DFT results

crystal & symmetry & system & method & result & lab value \\
\hline
SrCu$_{2}$(TeO$_{3}$)$_{2}$Cl$_{2}$ & #4 & 300 K & DFT-r2SCAN & lattice component of thermal conductivity (κ$_{l}$) 1.5 W/m-K; lattice thermal conductivity without isotope scattering 1.5 W/m-K; κ$_{L}$ at 100 nm grain size 1.2 W/m-K; phonon thermal diffusivity D$_{ph}$ 0.73 mm²/s; isochoric volumetric heat capacity 2.05 MJ/(m³ K); C$_{v}$-weighted anharmonic phonon linewidth as % of frequency 2.4 & - \\
InS & #166 & p-type carriers & HSE06 + spin-orbit coupling & (PF/τ)_max (300 K) 6.7 ×10¹⁰ W/(m K² s); (PF/τ)_max (600 K) 16 ×10¹⁰ W/(m K² s); (PF/τ)_max (900 K) 26 ×10¹⁰ W/(m K² s) & - \\
C$_{16}$H$_{8}$Cl$_{2}$N$_{6}$NiO$_{4}$ & #2 & - & r²SCAN+rVV10 and HSE06 & frequency of the strongest IR mode 3428 cm^-1; integrated molar absorption coefficient of the strongest IR band 3581 km/mol; total infrared intensity 11802 km/mol; maximum polar-mode LO frequency ω$_{LO}$ 3446 cm^-1 & - \\
Ba$_{2}$Ca(BO$_{3}$)$_{2}$ & #12 & - & DFT-r2SCAN & specific heat at constant volume at 298 K 0.444 J g⁻¹ K⁻¹ & - \\
Y$_{2}$MgPdO$_{6}$ & #14 & conduction-band electrons & HSE06 + spin-orbit coupling & (PF/τ)_max (300 K) 13 ×10¹⁰ W/(m K² s); (PF/τ)_max (600 K) 23 ×10¹⁰ W/(m K² s); (PF/τ)_max (900 K) 26 ×10¹⁰ W/(m K² s) & - \\
L21 Co$_{2}$MnGa & - & - & DFT-r2SCAN & magnetic moment at the Co site 0.89 Bohr magnetons; magnetic moment at the Mn site 2.95 Bohr magnetons; magnetic moment at the Ga site -0.08 Bohr magnetons & ordered moment 0.5 μB (L2_1, for Co), ordered moment 3 μB (L21, for Mn) \\
Ca$_{4}$TiN$_{4}$ & #2 & - & DFT-r2SCAN & percent expansion of the a axis for 1% volume expansion 0.31; relative change in lattice constant b (%) for a volume expansion of 1% 0.28; percent expansion of the c axis for 1% volume expansion 0.39 & - \\
Rb$_{2}$NaHoF$_{6}$ & #87 & conduction-band electrons & DFT-HSE06 & Seebeck coefficient (1e+18 cm⁻³ doping, 900 K) -547 uV/K; Seebeck coefficient (1e+19 cm⁻³ doping, 900 K) -350 uV/K; Seebeck coefficient (1e+20 cm⁻³ doping, 900 K) -166 uV/K & - \\